CHGNet 0.3.0 (machine-learned potential) predicts that PdCoOSe in R3m has an elastic stiffness coefficient c44 of 6.76 GPa, a ν (Hill average) of 0.418, a longitudinal sound velocity v_l (polycrystalline) of 3.225 km/s, a transverse acoustic velocity v_T in polycrystalline form of 1.209 km/s and a Θ_D (elastic) of 166.2 K.

Stillinger-Weber (force field) predicts that trigonal HgZnS2 in P3m1 has an elastic stiffness coefficient c44 of 22.89 GPa, a ν (Hill average) of 0.354, a longitudinal sound velocity v_l (polycrystalline) of 4.497 km/s, a transverse acoustic velocity v_T in polycrystalline form of 2.138 km/s and a Θ_D (elastic) of 254.4 K.

MACE-MPA-0 (machine-learned potential) gives tetragonal Rb6BiAs in P4/mmm an elastic stiffness coefficient c44 of 8.81 GPa, a ν (Hill average) of 0.330, a longitudinal sound velocity v_l (polycrystalline) of 2.205 km/s, a transverse acoustic velocity v_T in polycrystalline form of 1.111 km/s and a Θ_D (elastic) of 106.3 K.

When SiC (P63mc) is measured, the C44 is 169 GPa (hexagonal (4H, 6H), single crystal, one value given for both 4H and 6H). PET-OMAD-S (machine-learned potential) predicts that 4H-SiC in P63mc (started as P63mc) has an elastic stiffness coefficient c44 of 149.3 GPa.

MACE-MPA-0+D3(BJ) (machine-learned potential) predicts that Hf2ZrSnS8 in I-42m (remark: doubtful: the cell is unstable against strain in DFT) has an elastic stiffness coefficient c44 of 3.50 GPa and a ν (Hill average) of 0.439.

GFN1-xTB (tight binding) predicts that hexagonal SnGe in P6_3mc has an elastic stiffness coefficient c44 of 19.20 GPa, a ν (Hill average) of 0.341, an empirical Vickers hardness estimate of 3.504 GPa, a longitudinal sound velocity v_l (polycrystalline) of 4.133 km/s, a transverse acoustic velocity v_T in polycrystalline form of 2.032 km/s and a Θ_D (elastic) of 223.0 K.

GFN1-xTB (tight binding) predicts that rhombohedral Al4P3As in R3m has an elastic stiffness coefficient c44 of 30.89 GPa.

PET-OMAD-S (machine-learned potential) predicts that hexagonal MoPdGe in P-62m has an elastic stiffness coefficient c44 of 96.87 GPa, a ν (Hill average) of 0.337, a longitudinal sound velocity v_l (polycrystalline) of 5.492 km/s, a transverse acoustic velocity v_T in polycrystalline form of 2.724 km/s and a Θ_D (elastic) of 370.3 K.

DFT-LDA gives rhombohedral Sn2SSe in R-3m (on the lattice of Pb2SSe) an elastic stiffness coefficient c44 of 45.35 GPa, a ν (Hill average) of 0.227, a longitudinal sound velocity v_l (polycrystalline) of 4.049 km/s, a transverse acoustic velocity v_T in polycrystalline form of 2.405 km/s and a Θ_D (elastic) of 268.5 K.

PET-OMat-S (machine-learned potential) gives trigonal Ga3PAsSb in P3m1 an elastic stiffness coefficient c44 of 32.06 GPa.

PET-OMat-S+D3(BJ) (machine-learned potential) predicts that Cs4CdAsP in R3m has an elastic stiffness coefficient c44 of 5.93 GPa, a ν (Hill average) of 0.287, a longitudinal sound velocity v_l (polycrystalline) of 2.359 km/s, a transverse acoustic velocity v_T in polycrystalline form of 1.288 km/s and a Θ_D (elastic) of 119.6 K.

MACE-MPA-0+D3(BJ) (machine-learned potential) predicts that tetragonal In3P2As in I-4m2 has an elastic stiffness coefficient c44 of 36.39 GPa, a ν (Hill average) of 0.332, an empirical Vickers hardness estimate of 3.903 GPa, a longitudinal sound velocity v_l (polycrystalline) of 4.544 km/s, a transverse acoustic velocity v_T in polycrystalline form of 2.280 km/s and a Θ_D (elastic) of 254.4 K.